First-principles data

Q: What does r2SCAN meta-GGA give for neutral antisite N on the P sublattice (N_P) in trigonal CNP2V4 in P-3m1, #164 (32-site supercell)?
A: The mean outward displacement of first-shell atoms from the defect site is -0.106 Å and the maximum atomic displacement in the host lattice is 0.204 Å.

Q: What does r2SCAN meta-GGA give for tetragonal Bi2RhY in P4/nmm, #129?
A: The D(E) averaged from about 0.2 eV below to about 0.2 eV above EF is 0.656 states/eV per atom.

Q: What does EAM (force field) give for cubic Ni4TaZr in F-43m, #216?
A: The B0 is 157 GPa.

Task: estimate the PET-OMat-S (machine-learned potential) result for hexagonal CrRu2 in P63/mmc, #194 (remark: without LO-TO splitting).
Answer: highest Γ-point phonon frequency 277 cm^-1

Q: What does r2SCAN meta-GGA give for Ni2Cu3Ag3Al2 in Pm?
A: The D(E) averaged from about 0.4 eV below to about 0.4 eV above EF is 0.540 states/eV per atom, the DOS spin polarization near EF is -34.83 %, the highest spin moment of any atom is 0.505 Bohr magnetons and the alloy formation enthalpy from the R3m parent compounds NiCu3Al and NiAg3Al is 30.97 meV per atom.

Task: estimate the HSE06 hybrid DFT result for a Ge substitutional on Ga (Ge_Ga) (next to 1 Ga, 1 S and 2 Te) in a sheet of Ga2STe (1 in every 16 substituted) (remark: doubtful).
Answer: workfunction 3.77 eV

Task: estimate the DFT (PBEsol) result for an Au substitutional on Cu (Au_Cu) in tetragonal Ag3Cu2 in I4/mmm, #139 (1 in every 10 substituted).
Answer: energy of substitution -0.27 eV

Q: What does r2SCAN meta-GGA give for a monoclinic CsMgTe2Tl(010) slab in C2/m, #12 (d_slab = 4.7 Å)?
A: The IP is 4.09 eV.